First-principles data

When the reaction Mo((CH3)3CN)2(N(CH3)2)2* → Mo((CH3)3CN)2(N(CH3)2)* + N(CH3)2* on Mo(321) precovered with 1.8 (CH3)3CN per nm² (1.67 nm² cell) is calculated with harmonic transition-state theory on rev-vdW-DF2 (remark: this method missed its lab check on clean surfaces' barriers; it may split as it lands; may be too fast, as any rise to the separated fragments isn't counted), the log10 k_fwd (s⁻¹) at 200 °C is 8.7, the log10 k_fwd (s⁻¹) at 300 °C is 9.2 and the log10 k_fwd (s⁻¹) at 400 °C is 9.6.
When HCOOH* → HCOO* + H* on Rh(111) precovered with 3.0 PF3/nm² (1.01 nm² cell) is calculated with harmonic transition-state theory on optB88-vdW//rev-vdW-DF2 (remark: the same calculation in rev-vdW-DF2 missed its lab check on clean surfaces' barriers), the log10 k_fwd (s⁻¹) at 200 °C is 9.8, the log10 k_fwd (s⁻¹) at 300 °C is 10.4, the log10 k_fwd (s⁻¹) at 400 °C is 10.8 and the log10 of the reverse rate constant in s⁻¹ at 300 °C, per site at unit coverages is 5.2.
When the reaction Ir(cod)(Cp)* → Ir(cyclo[CCHCHCHCH])(cod)* + H* on Ir(111) precovered with 1.2 (Cp) per nm² (1.61 nm² cell, cod: 1,5-cyclooctadiene) is calculated with harmonic transition-state theory on RPBE//rev-vdW-DF2 (remark: may be too fast, as any rise to the separated fragments isn't counted; the reactant is unbound in this method, so this means little), the log10 k_fwd (s⁻¹) at 200 °C is 8.4, the log10 k_fwd (s⁻¹) at 300 °C is 9.1 and the log10 k_fwd (s⁻¹) at 400 °C is 9.6.
We ran harmonic transition-state theory on optB88-vdW//rev-vdW-DF2 on the elementary step *Al(CH3CH(CH2)CH3)2 → *Al(CH3CH(CH2)CH3) + *CH3CH(CH2)CH3 over the Al–Ru-terminated RuAl (110) facet (remark: the same calculation in rev-vdW-DF2 missed its lab check on barriers) and found that its log10 k_fwd (s⁻¹) at 200 °C is 10.7, its log10 k_fwd (s⁻¹) at 300 °C is 11.0, its log10 k_fwd (s⁻¹) at 400 °C is 11.2 and its log10 of the reverse rate constant in s⁻¹ at 300 °C, per site at unit coverages is 9.0.
When the reaction Ni(Me-amd)2* → Ni(Me-amd)* + Me-amd* on Al/Ni-terminated NiAl(110) precovered with 4.9 CN per nm² (1.64 nm² cell, Me-amd: N,N'-dimethylacetamidinate) is calculated with harmonic transition-state theory on optB88-vdW//rev-vdW-DF2 (remark: the same calculation in rev-vdW-DF2 missed its lab check on clean surfaces' barriers; the saddle has no imaginary mode on a rigid slab; the barrier may be too low, as DFT didn't follow the whole path), the log10 k_fwd (s⁻¹) at 200 °C is 5.8, the log10 k_fwd (s⁻¹) at 300 °C is 7.1, the log10 k_fwd (s⁻¹) at 400 °C is 7.9 and the log₁₀ of the reaction probability per gas-surface collision at 300 °C, without blocking by the layer is 0.0.
When the reaction CCHCHC* → CHCHC* + C* on Ru(0001) precovered with 9.8 O per nm² (1.02 nm² cell) is calculated with harmonic transition-state theory on rev-vdW-DF2 (remark: this method missed its lab check on clean surfaces' barriers; the barrier may be too high, as the path starts above the reactants' lowest state), the log10 k_fwd (s⁻¹) at 200 °C is -10.9, the log10 k_fwd (s⁻¹) at 300 °C is -6.8, the log10 k_fwd (s⁻¹) at 400 °C is -3.9 and the log10 of the reverse rate constant in s⁻¹ at 300 °C, per site at unit coverages is 5.1.
We ran harmonic transition-state theory on optB88-vdW//rev-vdW-DF2 on CH2CCH2* dissociation to CH2CCH* + H* on the HfN(100) surface exposing both Hf and N (remark: the same calculation in rev-vdW-DF2 missed its lab check on barriers) and found that its log10 k_fwd (s⁻¹) at 200 °C is 2.8, its log10 k_fwd (s⁻¹) at 300 °C is 4.7, its log10 k_fwd (s⁻¹) at 400 °C is 6.0, its log10 of the reverse rate constant in s⁻¹ at 300 °C, per site at unit coverages is 3.8 and its log10 of the reaction probability per gas-surface collision at 300 °C is 0.0.